{"compound": "Cs2FeO(PO4)", "space_group": "Ama2", "method": "PET-OMat, harmonic (on a structure that the potential relaxed and DFT didn't)", "lowest Γ-point optical phonon frequency from a machine-learned potential (negative if imaginary) [cm^-1]": 9, "MLIP highest zone-center phonon frequency without the non-analytical correction [cm^-1]": 1080, "lowest phonon frequency at cell-doubling wavevectors from a machine-learning potential (negative if imaginary) [cm^-1]": -19, "most negative phonon frequency (MLIP, 0 if no imaginary modes) [cm^-1]": -19, "highest phonon frequency from a machine-learned interatomic potential [cm^-1]": 1111}
{"compound": "CsSnF5", "space_group": "P4/mmm", "method": "a learned potential, harmonic, on a structure that the potential relaxed and DFT didn't", "lowest Γ-point optical phonon frequency from a machine-learned potential (negative if imaginary) [cm^-1]": -16, "MLIP highest zone-center phonon frequency without the non-analytical correction [cm^-1]": 619, "lowest phonon frequency at cell-doubling wavevectors from a machine-learning potential (negative if imaginary) [cm^-1]": -30, "most negative phonon frequency (MLIP, 0 if no imaginary modes) [cm^-1]": -30, "highest phonon frequency from a machine-learned interatomic potential [cm^-1]": 664}
{"compound": "LiScTiO4", "space_group": "Imma", "method": "a learned potential, harmonic, on a structure that the potential relaxed and DFT didn't", "lowest Γ-point optical phonon frequency from a machine-learned potential (negative if imaginary) [cm^-1]": -96, "MLIP highest zone-center phonon frequency without the non-analytical correction [cm^-1]": 650, "lowest phonon frequency at cell-doubling wavevectors from a machine-learning potential (negative if imaginary) [cm^-1]": -85, "most negative phonon frequency (MLIP, 0 if no imaginary modes) [cm^-1]": -96, "highest phonon frequency from a machine-learned interatomic potential [cm^-1]": 782}
{"compound": "Hf2TiN4", "space_group": "Imma", "method": "PET-MAD, harmonic (on a structure that the potential relaxed and DFT didn't)", "lowest Γ-point optical phonon frequency from a machine-learned potential (negative if imaginary) [cm^-1]": -86, "MLIP highest zone-center phonon frequency without the non-analytical correction [cm^-1]": 830, "lowest phonon frequency at cell-doubling wavevectors from a machine-learning potential (negative if imaginary) [cm^-1]": -84, "most negative phonon frequency (MLIP, 0 if no imaginary modes) [cm^-1]": -86, "highest phonon frequency from a machine-learned interatomic potential [cm^-1]": 830}